Computed values

[r2SCAN meta-GGA] Ca4PbSn (P4/mmm, tetragonal): per-atom electron population of the occupied Sn(5p) states = 4.6, occupied Sn 5p band center relative to the valence band maximum = -0.66 eV
[r2SCAN meta-GGA] CaIrPN (P4/nmm, tetragonal): per-atom electron population of the occupied Ir(5d) states = 8.1, iridium 5d band centre (filled states only, Fermi level at zero) = -4.23 eV, per-atom electron population of the occupied P(3p) states = 2.9, phosphorus 3p band centre (filled states only, Fermi level at zero) = -6.54 eV, per-atom electron population of the occupied N(2p) states = 4.5, nitrogen 2p band centre (filled states only, Fermi level at zero) = -4.05 eV
[r²SCAN+rVV10] C10H12Br4N2Pb (C2/m): per-atom electron population of the occupied N(2p) states = 2.9, occupied N 2p band center relative to the valence band maximum = -7.64 eV, per-atom electron population of the occupied H(1s) states = 0.6, occupied H 1s band center relative to the valence band maximum = -6.23 eV, per-atom electron population of the occupied Pb(6s) states = 2.0, occupied Pb 6s band center relative to the valence band maximum = -6.45 eV
[r2SCAN meta-GGA] CaBeZr2N4 (Cmcm, orthorhombic): per-atom electron population of the occupied Zr(4d) states = 2.1, occupied Zr 4d band center relative to the valence band maximum = -3.04 eV, per-atom electron population of the occupied N(2p) states = 4.3, occupied N 2p band center relative to the valence band maximum = -2.35 eV